Calculated properties

| Crystal | Space group | Case | Theory | Remark | Result |
|---|---|---|---|---|---|
| Al5As4Sb | Imm2 | +3.6% biaxial strain in the (001) plane | GFN1-xTB (tight binding) | - | E_strained − E_unstrained 11.16 meV per atom; mean in-plane stress (negative in compression) 2.038 GPa |
| LuGa2Al2 | I4/mmm, tetragonal | under biaxial strain of -1% in the (001) plane | PBEsol | - | E_strained − E_unstrained 1.542 meV per atom; mean in-plane stress (negative in compression) -1.418 GPa |
| Cs3AuGe4 | Pmmn, orthorhombic | (001) biaxial strain, ε∥ = +2.4%, ε⊥ = 0 | PBEsol | - | E_strained − E_unstrained 3.754 meV per atom; mean in-plane stress (negative in compression) 0.766 GPa |
| SiO2 | P1, triclinic | +2% uniaxial deformation along [100] | Tersoff (force field) | - | E_strained − E_unstrained 1.691 meV per atom; applied uniaxial stress (σ > 0 for tension) 1.500 GPa |
| Ru6CoNi3 | P4mm, tetragonal | under biaxial strain of -2.4% in the (001) plane | PET-OMat-S (machine-learned potential) | - | E_strained − E_unstrained 16.49 meV per atom; mean in-plane stress (negative in compression) -9.385 GPa |
| Ga6AlPSb6 | Imm2, orthorhombic | under biaxial strain of -3% in the (001) plane | PBEsol | - | E_strained − E_unstrained 14.79 meV per atom; mean in-plane stress (negative in compression) -3.021 GPa |
| FeCoPdNi | P2/m, monoclinic | under biaxial strain of -0.5% in the (001) plane | EAM (force field) | - | E_strained − E_unstrained 0.570 meV per atom; mean in-plane stress (negative in compression) -1.527 GPa |
| rhombohedral BaBiO3 | - | [0001]–[11-20] shear strain: +1.2% | r2SCAN | doubtful: the cells may differ in a second way, such as a distortion that only some of them made, so their differences needn't come from the stated change | E_strained − E_unstrained -0.274 meV per atom |